Calculated properties

compound, case, theory, remark, zinc-67 quadrupolar coupling C_Q [MHz], asymmetry η_Q of the quadrupole coupling tensor
a-InGaZnO4 obtained at a quenching rate of 3 K ps⁻¹, "Zn atom (bonded to 5 O at 1.89 to 2.33 Å), defect-free, melt-quenched sample 1", DFT-r2SCAN, "such values missed their lab check; a learned potential made the glass; the sign means little, as η is near 1", -27.6, 0.94